First-principles data

With PBEsol on rescaled r2SCAN geometries, we obtain for an additional Cl atom in a-Ti37Al27C36 (averaged over structural models, half occupation of the deepest site at equilibrium with ideal-gas Cl2) (remark: not checked against measurements; a site's energy may be too low, if the glass itself settled; a most stable site has a host atom moved to another place, and a lower one may have been missed; the glass itself settled at a site, which makes this unsure; a learned potential made the glass) a lg(p_gas/bar) at 25 °C of -21.5, a lg(p_gas/bar) at 100 °C of -15.4 and a lg(p_gas/bar) at 400 °C of -4.6.
With PBEsol on rescaled r2SCAN geometries, we obtain for an additional O atom in a-ZrB2 (cell average, θ = 1/2 at the most stable site, in equilibrium with ideal-gas triplet O2) (remark: not checked against measurements; a most stable site has a host atom moved to another place, and a lower one may have been missed; a cell of the glass isn't fully settled; a learned potential made the glass) a lg(p_gas/bar) at 25 °C of -120.7, a lg(p_gas/bar) at 100 °C of -94.5 and a lg(p_gas/bar) at 400 °C of -48.2.
Calculations on an extra O atom in amorphous W2C (mean over cells, most stable site half filled in equilibrium with ideal triplet O2 gas) with PBEsol on rescaled r2SCAN geometries (remark: not checked against measurements; a most stable site has a host atom moved to another place, and a lower one may have been missed; a learned potential made the glass) yield a lg(p_gas/bar) at 25 °C of -73.6, a lg(p_gas/bar) at 100 °C of -56.8 and a lg(p_gas/bar) at 400 °C of -27.2.
With PBEsol on rescaled r2SCAN geometries, we obtain for an additional Cl atom in a-Ta4N (averaged over structural models, half occupation of the deepest site at equilibrium with ideal-gas Cl2) (remark: not checked against measurements; a most stable site has a host atom moved to another place, and a lower one may have been missed; a learned potential made the glass) a lg(p_gas/bar) at 25 °C of -8.4, a lg(p_gas/bar) at 100 °C of -4.9 and a lg(p_gas/bar) at 400 °C of 1.3.
Calculations on an extra F atom in amorphous Ti42Si8N50 (mean over cells, most stable site half filled in equilibrium with ideal F2 gas) with PBEsol on rescaled r2SCAN geometries (remark: not checked against measurements; a most stable site has a host atom moved to another place, and a lower one may have been missed; a learned potential made the glass) yield a lg(p_gas/bar) at 25 °C of -142.7, a lg(p_gas/bar) at 100 °C of -112.4 and a lg(p_gas/bar) at 400 °C of -58.6.